Computed values

With r2SCAN+rVV10, we obtain for t-phase ZrO2 (P42/nmc) with 6.25% Er (cation-site basis) and 1.56% compensating O vacancies (O-site basis) (on a (001) polar-phase template at 0% epitaxial strain, in its own energetically favored orientation, one Zr30Er2O63 quasirandom configuration) a ρ of 6.207 g/cm3 and an effective polar vibrational mode frequency of 211 cm^-1. With DFT-r2SCAN, we obtain for Hf-site Zr in monoclinic hafnium(IV) oxide (space group P2_1/c) (q = 0) (remark: such values missed their lab check) an initial-state ΔBE(O 1s) vs. defect-free crystal (single atom at r = 2.0 Å from defect center) of 0.04 eV, an initial-state ΔBE(O 1s) vs. defect-free crystal (single atom at r = 2.1 Å from defect center) of 0.04 eV, an O 1s binding-energy shift from the defect-free crystal in the initial-state approximation (average of 3 atoms 2.2 Å from the defect center) of 0.02 eV, an O 1s binding-energy shift from the defect-free crystal in the initial-state approximation (average of 2 atoms 2.3 Å from the defect center) of 0.01 eV, an initial-state ΔBE(O 1s) vs. defect-free crystal (single atom at r = 3.6 Å from defect center) of 0.00 eV and an O 1s binding-energy shift from the defect-free crystal in the initial-state approximation (average of 2 atoms 5.4 Å from the defect center) of 0.01 eV.